DFT results

PET-OMat-S+D3(BJ) (machine-learned potential) predicts that CaReH<sub>9</sub> (P6<sub>3</sub>/mmc) has a volume per atom of 8 Å^3/atom. PBE+D3 gives GaSbSeTe<sub>2</sub> (Imm2) (+1.5% uniaxial strain along [001], other dimensions held) (remark: doubtful) a DOS near E<sub>F</sub> (about ±0.2 eV) of 0.352 states/eV per atom. PBE predicts that InGa<sub>3</sub>Al<sub>2</sub>N<sub>6</sub> (Cm) (+1% biaxial strain in the (001) plane) has a longest center-to-vertex distance in the Ga coordination polyhedron of 2.034 Å and an out-of-plane strain ε<sub>⊥</sub> for the (001) orientation of -0.746 %. PBE predicts that ordered Cd<sub>0.5</sub>Mg<sub>0.5</sub>Te (P3m1) has a calculated direct band gap of 1.047 eV.